Ir2Co3Fe11 in P4/mmm / r²SCAN / largest atomic moment 3.03 μB / magnetisation 2.30 T / size of the spin polarisation at Fermi level 31 % / lead of parallel spins over the best other order 101 meV per magnetic atom
CeFe3Rh12 in R-3m / r²SCAN / largest atomic moment 3.42 μB / magnetisation 0.00 T / size of the spin polarisation at Fermi level 0.0 % / lead of parallel spins over the best other order -19 meV per magnetic atom
LiCuFe2TeS3 in P2221 / r²SCAN / largest atomic moment 3.44 μB / magnetisation 0.00 T / lead of parallel spins over the best other order -368.3 meV per magnetic atom
Ag2MgCe in Fm-3m / GGA-PBE / largest atomic moment 0.81 μB / magnetisation 0.00 T / size of the spin polarisation at Fermi level 0.0 % / lead of parallel spins over the best other order -8 meV per magnetic atom
IrCrBiO6 in P312 / r2SCAN+U / largest atomic moment 2.23 μB / magnetisation 0.00 T / lead of parallel spins over the best other order -146 meV per magnetic atom
Eu4CaBr4F6 in I4mm / r²SCAN (remark: the magnetic order is undecided) / largest atomic moment 6.78 μB / magnetisation 1.08 T / lead of parallel spins over the best other order 0.0 meV per magnetic atom
PbRh4Mn2Ge in P4/nmm / r²SCAN / largest atomic moment 4.05 μB / magnetisation 0.88 T / size of the spin polarisation at Fermi level 8 % / lead of parallel spins over the best other order 5 meV per magnetic atom
V2O4H in Pm / r2SCAN+rVV10 / largest atomic moment 1.24 μB / magnetisation 0.57 T / size of the spin polarisation at Fermi level 100 % / lead of parallel spins over the best other order 63 meV per magnetic atom